Simulation summary

CdTiN2 (I-42d) was studied in MACE-MPA-0 (machine-learned potential), where its average volume per atom equals 14.1 A^3/atom.

Within DFT (r2SCAN), Cs2UO4 (I4/mmm) is found to have an average volume per atom of 20.7 A^3/atom.

Within MACE-MPA-0 (machine-learned potential), BaNbN2O8 (P-3m1) is found to have an average volume per atom of 14.0 A^3/atom.

Ca3YNP2 (Immm) (-1.5% uniaxial strain along [001]) was studied in DFT (r2SCAN), where its average volume per atom equals 22.1 A^3/atom.